Computed values

Formula  Symmetry  Case  Functional  Remark  Result
CdRe3Ge2  P6/mmm  -  HISS  -  density of states within about 0.4 eV of the Fermi energy 0.405 states/eV per atom
rhombohedral elemental bismuth  R-3m  substitutional cadmium impurity, 1 in 32  r²SCAN  -  density of states within about 0.4 eV of the Fermi energy 0.249 states/eV per atom
Ga3LaMg9  P-1  substitutional indium on the magnesium site (12-fold site), 1 in 18  SG4  -  density of states within about 0.4 eV of the Fermi energy 0.412 states/eV per atom
GaMnMg14  P-6m2  neutral manganese-on-magnesium antisite (next to 2 Ga and 10 Mg), 48-atom cell  DFT-LDA  -  density of states within about 0.4 eV of the Fermi energy 0.514 states/eV per atom; spin polarisation near the Fermi level -30.05 %; total spin magnetic moment of the cell 14.19 μB; max. atomic spin moment m_s 3.511 μB
Pd12Sc3Sb  P4/mmm  -  r²SCAN  -  density of states within about 0.4 eV of the Fermi energy 0.493 states/eV per atom
NbTa4Ti3C4  P3m1  -  r²SCAN  -  density of states within about 0.4 eV of the Fermi energy 0.597 states/eV per atom
rock-salt lutetium monosulfide  Fm-3m  substitutional chlorine on the sulfur site, 6.25% Cl  optB88-vdW  doubtful: the k-mesh, or the interpolation on it, may be too coarse  density of states within about 0.4 eV of the Fermi energy 0.430 states/eV per atom
Al11Cu5  P4mm  substitutional platinum on the copper site (site 2 of 5), 20% Pt  GGA-PBEsol  -  density of states within about 0.4 eV of the Fermi energy 0.353 states/eV per atom
Zn9CuRu2  P4/mmm  neutral ruthenium-on-zinc antisite (site 3 of 4), 48-atom cell  v2-sregTM  -  density of states within about 0.4 eV of the Fermi energy 0.501 states/eV per atom
L21 AlCu2Ti  -  -  BEEF-vdW  -  density of states within about 0.4 eV of the Fermi energy 0.509 states/eV per atom
B2 RuV  -  substitutional indium on the vanadium site, 25% In  r²SCAN  -  density of states within about 0.4 eV of the Fermi energy 0.702 states/eV per atom; spin polarisation near the Fermi level 64.40 %; total spin magnetic moment of the cell 1.823 μB; max. atomic spin moment m_s 0.905 μB
PtSn2TiS8  P2/m  neutral sulfur-on-tin antisite (site 1 of 2), 24-atom cell  r2SCAN+D3(BJ)  -  density of states within about 0.4 eV of the Fermi energy 0.158 states/eV per atom
AlAg4Sc5  P4/mmm  neutral scandium-on-silver antisite (14-fold site), 40-atom cell  r2SCAN+D3(BJ)  -  density of states within about 0.4 eV of the Fermi energy 0.882 states/eV per atom
Ni4Pt3Co2  C2/m  -  DFT-LDA  -  density of states within about 0.4 eV of the Fermi energy 1.364 states/eV per atom; spin polarisation near the Fermi level -46.70 %; max. atomic spin moment m_s 1.770 μB
ordered CdS0.2Te0.4Se0.4  C2/m  -  r²SCAN  -  density of states within about 0.4 eV of the Fermi energy 0.246 states/eV per atom
PdTiGe  P31m  -  r2SCAN+SOC  doubtful: the average over energy may be far from the value at the Fermi level itself, and can even change the other way  density of states within about 0.4 eV of the Fermi energy 0.579 states/eV per atom
In2Pt2Sr  P-1  substitutional aluminum on the indium site (4-fold site), 1 in 12  HISS  -  density of states within about 0.4 eV of the Fermi energy 0.381 states/eV per atom
Hf3C2Sb  P6_3/mmc  -  HSE03  -  density of states within about 0.4 eV of the Fermi energy 0.284 states/eV per atom
AlLa3O  Pm-3m  neutral aluminum-on-lanthanum antisite, 40-atom cell  HSE  -  density of states within about 0.4 eV of the Fermi energy 0.503 states/eV per atom
AlSc2Si2  C2/m  substitutional gallium on the silicon site, 1 in 12  r2SCAN+rVV10+SOC  -  density of states within about 0.4 eV of the Fermi energy 0.458 states/eV per atom
ordered VCl1.5Br1.5  P-62m  substitutional titanium on the vanadium site, 25% Ti  rev-vdW-DF2  -  density of states within about 0.4 eV of the Fermi energy 0.605 states/eV per atom; spin polarisation near the Fermi level 71.71 %; total spin magnetic moment of the cell 5.035 μB; max. atomic spin moment m_s 1.708 μB
Ti3Se4  P6_3/m  substitutional carbon on the selenium site (6-fold site), 1 in 16  GFN1-xTB (tight binding)  doubtful: the average over energy may be far from the value at the Fermi level itself, and can even change the other way  density of states within about 0.4 eV of the Fermi energy 2.522 states/eV per atom
Pd2Ca5  P-1  -  GGA-PBEsol  -  density of states within about 0.4 eV of the Fermi energy 0.595 states/eV per atom
CuSbSnS4  Imma  substitutional lead on the tin site, 1 in 4  DFT-LDA  -  density of states within about 0.4 eV of the Fermi energy 0.316 states/eV per atom
Al3Ag7  Pm  substitutional gold on the silver site (site 3 of 7), 1 in 28  DFT-LDA  doubtful  density of states within about 0.4 eV of the Fermi energy 0.252 states/eV per atom
Rh2LaSrN2  P-4m2  neutral vacant nitrogen site, 24-atom cell  GGA-PBEsol  -  density of states within about 0.4 eV of the Fermi energy 0.616 states/eV per atom
rock-salt niobium(IV) carbide  Fm-3m  -  AM05  -  density of states within about 0.4 eV of the Fermi energy 0.386 states/eV per atom
Pd3SrSi  C2/m  substitutional platinum on the palladium site (12-fold site), 1 in 18  GGA-PBEsol  -  density of states within about 0.4 eV of the Fermi energy 0.382 states/eV per atom
RhNb  Pmma  -  HSE12s+SOC  -  density of states within about 0.4 eV of the Fermi energy 0.759 states/eV per atom
ReNbS2Te2  Imm2  neutral vacant tellurium site (next to 2 Nb and 1 Re), 36-atom cell  r2SCAN+SOC  -  density of states within about 0.4 eV of the Fermi energy 0.478 states/eV per atom
SnGaZr4N2  P-6m2  neutral gallium-on-zirconium antisite (site 1 of 2), 32-atom cell  r²SCAN  -  density of states within about 0.4 eV of the Fermi energy 0.397 states/eV per atom
CuAuBa  P-6m2  substitutional cadmium on the gold site, 1 in 8  r²SCAN  doubtful  density of states within about 0.4 eV of the Fermi energy 0.427 states/eV per atom